DFT results

[r²SCAN] SrAu2Ga2 (space group P4/nmm), (100) surface, ending in SrAu2Ga2 over SrAu2Ga2: surface formation energy = 0.87 J m⁻²
[r²SCAN] orthorhombic Co2Ni intermetallic (space group Cmcm), (110)-oriented surface, terminated by CoNi over 2 Co: surface formation energy = 2.70 J m⁻²
[r²SCAN] hexagonal Ca2LaCu6 intermetallic (space group P6/mmm), (0001)-oriented surface, terminated by half a layer of Ca2La over 6 Cu: surface formation energy = 1.10 J m⁻²
[r²SCAN] orthorhombic MnAsS(010) surface (space group Pmn21), terminated by S over Mn: surface formation energy = 0.90 J m⁻²
[r²SCAN+rVV10] tetragonal In2TeSe4(110) surface (space group I4/m), terminated by half a layer of Te over Se: surface formation energy = 0.36 J m⁻²
[r²SCAN+rVV10] monoclinic Zn2P2S6(001) surface (space group C2/m), terminated by 3 S over P: surface formation energy = 0.14 J m⁻²
[r²SCAN] KTi5Se8 (space group C2/m), (100) surface, ending in Se over Ti: surface formation energy = 0.65 J m⁻²
[r²SCAN] orthorhombic NaV3P3O12(100) surface (space group Ima2), terminated by half a layer of O over half a layer of NaPO2, half a layer of O and VO2: surface formation energy = 0.86 J m⁻²
[r²SCAN] orthorhombic GaSbO4(131) surface (space group Cmmm), terminated by O over O and GaSb: surface formation energy = 1.47 J m⁻²
[r²SCAN] orthorhombic Y3GaS6 (yttrium gallium sulfide) (space group Cmc21), (110)-oriented surface, terminated by S over Y: surface formation energy = 0.63 J m⁻²
[r²SCAN+rVV10] NbSe5 (space group Cmcm), (010) surface, ending in 2 Se over Se: surface formation energy = 0.15 J m⁻²
[r²SCAN] monoclinic Ag2SrSiSe2S2(10-1) surface (space group C2), terminated by Se over S: surface formation energy = 0.28 J m⁻²
[r²SCAN+U] tetragonal K2NaNiF6 (potassium sodium nickel fluoride) (space group I4/mmm), (101)-oriented surface, terminated by half a layer of Na over K: surface formation energy = 0.49 J m⁻²
[r²SCAN+rVV10] BaLaAgSe3 (space group Cmcm), (001) surface, ending in half a plane of BaAgSe over Se: surface formation energy = 0.72 J m⁻²
[r²SCAN] fcc In(110) surface, terminated by In over In: surface formation energy = 0.40 J m⁻² [experiment: In (phase not stated): mean surface energy = 0.674 J/m² (high temperature, printed temperature unit doubtful)]
[r²SCAN] monoclinic BaF4 (barium fluoride) (space group P21/m), (011)-oriented surface, terminated by half a layer of F over half a layer of F and F: surface formation energy = 0.36 J m⁻²
[r²SCAN] tetragonal Mn3Ge(112) surface, terminated by Mn3Ge over Mn3Ge: surface formation energy = 1.35 J m⁻²
[r²SCAN] 6H-TiBaO3(10-10) surface, terminated by half a layer of Ba2Ti2 over O: surface formation energy = 1.44 J m⁻²
[r²SCAN] orthorhombic In2AlN3 (indium aluminum nitride) (space group Cmc21), (100)-oriented surface, terminated by In over N: surface formation energy = 1.70 J m⁻²
[r²SCAN] monoclinic Ni3Ge4 (nickel germanide) (space group C2/m), (010)-oriented surface, terminated by Ni3Ge4 over Ni3Ge4: surface formation energy = 1.41 J m⁻²
[r²SCAN] baryte (BaSO4), (100)-oriented surface, terminated by BaO over 3 O: surface formation energy = 0.67 J m⁻²
[r²SCAN+rVV10] Ba5Bi3O (space group I4/mcm), (100) surface, ending in 2 Ba over Bi: surface formation energy = 0.49 J m⁻²
[r²SCAN] LiTaO3 (space group Pnma), (010) surface, ending in half a plane of Li over O: surface formation energy = 0.63 J m⁻²
[r²SCAN] orthorhombic WFeB (tungsten iron boride) (space group Pnma), (100)-oriented surface, terminated by B over Fe: surface formation energy = 3.40 J m⁻²